NiSeO$_4$ (Cmcm) by r2SCAN+U -> density 4.77 g/cm³, energy above competing phases -79 meV/atom; vs measured: density 4.808 g/cm³ (NiSO4 type, 298 K, X-ray density, X-ray powder diffraction)
TbBi$_2$O$_4$Cl (P4/mmm) by HSE06 -> density 8.36 g/cm³, energy above competing phases -77 meV/atom
Co$_7$Al$_{11}$ (R-3m) by r²SCAN -> density 4.80 g/cm³, energy above competing phases 154 meV/atom, cohesive energy 4.35 eV/atom, states at Fermi level 0.64 per eV per atom
CdBeSe2 (Pna21) by r2SCAN+rVV10 -> density 5.28 g/cm³, energy above competing phases 20 meV/atom, cohesive energy 3.47 eV/atom
K$_2$OsO$_3$ (Immm) by r2SCAN+rVV10 -> density 5.15 g/cm³, energy above competing phases 80 meV/atom, cohesive energy 4.57 eV/atom
Ni$_5$Al$_4$As$_2$ (P-3m1) by r²SCAN -> density 5.89 g/cm³, energy above competing phases 76 meV/atom, cohesive energy 4.43 eV/atom, states at Fermi level 0.39 per eV per atom
FeIrTa$_2$O$_8$ (Imm2) by r2SCAN+U -> density 9.07 g/cm³
In$_2$Si$_4$O$_9$ (P6$_3$/m) by r²SCAN -> density 4.34 g/cm³, energy above competing phases 141 meV/atom, cohesive energy 5.73 eV/atom
LaNdS$_2$ (R-3m), no spin by r²SCAN -> density 5.85 g/cm³, states at Fermi level 0.508 per eV per atom
ordered Ba$_{0.8}$Sr$_{0.2}$O (I4/m) by r²SCAN -> density 5.81 g/cm³, energy above competing phases 15 meV/atom, cohesive energy 5.19 eV/atom
Ge$_2$VO$_6$ (P4$_2$/mnm) by r2SCAN+U -> density 5.69 g/cm³, energy above competing phases -5 meV/atom
ordered Cs$_{0.5}$Rb$_{0.5}$InF$_3$ (Pc) by r2SCAN+rVV10 -> density 4.60 g/cm³, energy above competing phases 56 meV/atom, cohesive energy 3.97 eV/atom
Ir$_2$B (P2$_1$/m) by r²SCAN -> density 17.70 g/cm³, energy above competing phases -1 meV/atom, cohesive energy 6.99 eV/atom, states at Fermi level 0.43 per eV per atom
LiAlC (F-43m) by r2SCAN+rVV10 -> density 2.61 g/cm³, energy above competing phases 28 meV/atom, cohesive energy 4.57 eV/atom
La$_4$NiBi$_2$ (I-42d) by PBEsol -> density 8.10 g/cm³, energy above competing phases 95 meV/atom, states at Fermi level 0.75 per eV per atom
WMo$_2$C$_3$ (P4/mmm) by r²SCAN -> density 9.23 g/cm³, energy above competing phases 872 meV/atom, cohesive energy 6.30 eV/atom, states at Fermi level 0.65 per eV per atom
Ag$_2$AuAl (F-43m) by r²SCAN -> density 10.95 g/cm³, energy above competing phases 84 meV/atom, cohesive energy 3.32 eV/atom, states at Fermi level 0.25 per eV per atom
Cs2Sb2As4Te (P-1) by r2SCAN+rVV10 -> density 4.43 g/cm³, energy above competing phases 99 meV/atom, cohesive energy 2.78 eV/atom
AgAl$_{24}$O$_{36}$ (P2/m) by r²SCAN -> density 3.33 g/cm³, cohesive energy 6.28 eV/atom
Y2Co3NiSi4 (P-4m2) by r²SCAN -> density 5.99 g/cm³, energy above competing phases -3 meV/atom, cohesive energy 5.36 eV/atom, states at Fermi level 0.39 per eV per atom
SrUPt$_2$ (Pmmn) by r²SCAN -> density 12.00 g/cm³, energy above competing phases 0 meV/atom, cohesive energy 5.53 eV/atom, states at Fermi level 0.82 per eV per atom
A15 Nb$_3$Ge by r²SCAN -> density 8.56 g/cm³, energy above competing phases 50 meV/atom, cohesive energy 6.13 eV/atom, states at Fermi level 1.34 per eV per atom; vs measured: density 8.47 g/cm³ (β-W type, X-ray density)
ScV2O4 (Fd-3m) by r²SCAN -> density 4.44 g/cm³, energy above competing phases 34 meV/atom, cohesive energy 6.48 eV/atom, states at Fermi level 0.15 per eV per atom
YScSn (I4/mmm) by PBEsol -> density 5.45 g/cm³, energy above competing phases 15 meV/atom, states at Fermi level 1.46 per eV per atom
CsSc$_2$Zr$_4$N$_7$ (P-6m2) by r2SCAN+rVV10 -> density 6.11 g/cm³, cohesive energy 6.58 eV/atom, states at Fermi level 0.179 per eV per atom
Rb$_4$CaY$_2$HfO$_8$ (Cmce) by r2SCAN+rVV10 -> density 5.53 g/cm³, energy above competing phases 10 meV/atom, cohesive energy 5.67 eV/atom
Cu$_3$NiO$_6$ (P-3m1) by r²SCAN -> density 4.98 g/cm³, cohesive energy 3.97 eV/atom, states at Fermi level 0.334 per eV per atom
TmCuO$_2$ (P6$_3$/mmc) by HSE06 -> density 7.49 g/cm³, energy above competing phases -10 meV/atom
Ca$_3$La$_5$N$_7$ (R3m) by r²SCAN -> density 5.34 g/cm³, energy above competing phases 68 meV/atom, cohesive energy 5.23 eV/atom, states at Fermi level 0.05 per eV per atom
Cu2GeTe3 (Imm2) by r²SCAN -> density 6.01 g/cm³, energy above competing phases 12 meV/atom, cohesive energy 3.20 eV/atom, states at Fermi level 0.16 per eV per atom; vs measured: Cu2GeTe3 (tetragonal): density 5.95 g/cm³ (experimental, not X-ray)
Ca3Lu2Ge3O12 (Ia-3d) by r²SCAN -> density 5.68 g/cm³, energy above competing phases -37 meV/atom, cohesive energy 5.95 eV/atom
Pd$_5$ZnI (P4/mmm) by PBEsol -> density 10.27 g/cm³, energy above competing phases 96 meV/atom, states at Fermi level 0.70 per eV per atom